Calculated properties

Cs3Cu3Sb2 (space group R-3m) | HSE06 with spin-orbit coupling | excess of the least direct gap over the band gap with spin-orbit coupling in HSE06 0.01 eV
CsNaS (space group P4/nmm) | HSE06 with spin-orbit coupling | excess of the least direct gap over the band gap with spin-orbit coupling in HSE06 0.11 eV
CsK2Lu3O6 (space group C2/m) | HSE06 with spin-orbit coupling | excess of the least direct gap over the band gap with spin-orbit coupling in HSE06 0.18 eV
ordered In0.5Al0.5P (space group Pna2_1) | HSE06 with spin-orbit coupling | excess of the least direct gap over the band gap with spin-orbit coupling in HSE06 0.02 eV
ZnAlSbTe (space group Pmn2_1) | HSE06 with spin-orbit coupling | excess of the least direct gap over the band gap with spin-orbit coupling in HSE06 0.04 eV
Ba4Ac2GeTe5 (space group P-3m1) | HSE06 with spin-orbit coupling | excess of the least direct gap over the band gap with spin-orbit coupling in HSE06 0.00 eV
Cs2GeI2Br4 (space group I4/mmm) | HSE06 with spin-orbit coupling | excess of the least direct gap over the band gap with spin-orbit coupling in HSE06 0.00 eV